With r2SCAN, we obtain for cubic ScHfNiRu [F4̄3m] a reflectance dip wavelength of 470 nm and a R_min at the reflectivity dip of 40 %. Calculations on orthorhombic Ag₄Au₄In₃ [Immm] with r2SCAN yield a calculated band gap with SOC of 0.00 eV. Calculations on orthorhombic Cu₃Zn₅ [Cmmm] with r2SCAN yield a density of states at the Fermi level of 0.21 per eV per atom. Calculations on orthorhombic Hg₃Nb₂(SO₄)F₁₀ [Fdd2] with r²SCAN+rVV10 yield an effective mass of electrons of 3.90 m_e. Calculations on tetragonal AcPdSi₃ [I4mm] with r2SCAN yield a reflectance at a wavelength of 450 nm of 53 %, a reflectance at a wavelength of 550 nm of 55 %, a reflectance at a wavelength of 633 nm of 52 % and a reflectance at a wavelength of 650 nm of 52 %. With r2SCAN, we obtain for tetragonal V₂RhAu [P4/mmm] a reflectance at a wavelength of 450 nm of 62 %, a reflectance at a wavelength of 550 nm of 60 %, a reflectance at a wavelength of 633 nm of 56 % and a reflectance at a wavelength of 650 nm of 56 %. With r2SCAN, we obtain for tetragonal Nb₄FeBi₂ [I4/mcm] a DOS at the Fermi level (SOC included) of 0.43 per eV per atom. Calculations on tetragonal Cs₄Pr₆C₂I₁₃ [I4₁/amd] with r²SCAN+rVV10 yield a total magnetic moment without the 4f contribution of 0.98 μB per formula unit, a magnetization excluding 4f moments of 0.011 T and a spin polarization P at EF (%, excl. 4f moments) of -11. With r2SCAN, we obtain for Zn(NO3)2 [R-3] a first-neighbor distance r(N–O) of 1.25 Å and a first-neighbor distance r(Zn–O) of 2.07 Å. Calculations on triclinic C₁₆H₂₀Cl₂FeMnN₆O₂ [P1̄] with r²SCAN+rVV10 shifted to the HSE06 gap yield a direct absorption onset at α = 1 μm⁻¹ of 5.20 eV, a calculated blueshift of the absorption onset from the bandgap of 0.51 eV, a direct absorption onset at α = 10 μm⁻¹ of 6.67 eV, a direct absorption coefficient at 589 nm of 0.00 per μm and a η_max of an ideal 0.5 μm thick solar cell (direct transitions only) of 0.0 %. With r²SCAN+U, we obtain for CsEuMnO3 [Cmcm] a m*_DOS (electrons) of 11 m_e, a CB effective density of states at 300 K of 9.4e+20 per cm³, a gap to the next-higher conduction band in the same spin channel of 0.00 eV, a hole mass of 5.0 m_e, a hole density-of-states effective mass of 7.1 m_e and a hole effective density of states (Nv) at 300 K of 4.8e+20 per cm³. Calculations on PrIrGe2 [Immm] with r2SCAN yield an unscreened free-electron (Drude) plasma energy of 3.10 eV, a minimum unscreened plasma energy over polarizations of 2.24 eV, a lowest plasmon energy of 16.48 eV, a solar absorptance αs (opaque) of 51 %, a VLT (10 nm film) of 30 % and a spectral width of the hyperbolic regime of 0.00 eV. Calculations on Y6Pt5Cu [Immm] with r2SCAN yield a real relative permittivity (n² − k²) at 633 nm of -3.6 and an imaginary part of the relative permittivity at 633 nm of 9.1. With HSE06, we obtain for monoclinic Li₂U₄W₄O₂₅ [C2/c] a calculated minimum vertical gap between the valence and conduction bands of 3.95 eV and a calculated band gap with SOC of 3.51 eV. Calculations on trigonal CaPtTeO₆ [P312] with r2SCAN yield a mean Ca Bader volume of 12.3 Å³, a mean Pt Bader volume of 12.7 Å³, a mean Te Bader volume of 8.8 Å³ and a mean O Bader volume of 14.0 Å³. Calculations on K2CeHo2S6 [C2/m] with HSE06 (remark: 4f levels left out) yield a calculated energy band gap of 2.54 eV. With r2SCAN, we obtain for orthorhombic CuZrSnS₄ [Imma] a density of states at the Fermi level of 0.30 per eV per atom. Calculations on cubic NaAg₃ZrTe₄ [P4̄3m] with r²SCAN+rVV10 yield a bulk modulus K of 32 GPa. Calculations on rhombohedral Ba₂Mg₁₅Ag₂ [R3̄m] with r2SCAN yield an unscreened plasma frequency of 3.63 eV, a vF,rms of 4.96 ×10⁵ m/s, a λ × ρ0 of 20.3 ×10⁻¹⁶ Ω m², an ωp,min of 3.10 eV, a maximum plasma frequency of 4.50 eV and a figure of merit ρλ along the optimal transport axis of 14.0 ×10⁻¹⁶ Ω m². With HSE06, we obtain for tetragonal GdCuOTe [P4/nmm] a calculated minimum vertical gap between the valence and conduction bands of 2.58 eV and a calculated band gap with SOC of 1.90 eV. Calculations on tetragonal MoPd₄ [I4/m] with r2SCAN yield a σ_abs/V for a small spherical nanoparticle in water at λ = 400–700 nm of 7.2 μm²/μm³ and a σ_abs/V for a small spherical nanoparticle in water at λ = 700–1350 nm of 2.6 μm²/μm³. With r²SCAN with spin–orbit coupling, we obtain for cubic CrRhZnGa [F4̄3m] a magnetization due to electron spin of 0.70 T. With r²SCAN+U shifted to the HSE06 gap, we obtain for CrTi2F9 [C2] a refractive index n (λ → ∞) of 1.53, a high-frequency dielectric constant ε∞ of 2.33, a RI at 589 nm of 1.57, a Δn(λ → ∞) of 0.028, an optical birefringence at 589 nm of 0.048 and a direct absorption onset at α = 1 μm⁻¹ of 3.27 eV. Calculations on cubic Mg₈InSn₄ [Pm3̄m] with r2SCAN yield a per-atom electron population of the occupied In(5s) states of 1.7, an occupied In 5s band center relative to the Fermi level of -5.47 eV, a per-atom electron population of the occupied In(5p) states of 2.7, an occupied In 5p band center relative to the Fermi level of -4.09 eV, a per-atom electron population of the occupied Sn(5s) states of 1.7 and an occupied Sn 5s band center relative to the Fermi level of -8.02 eV.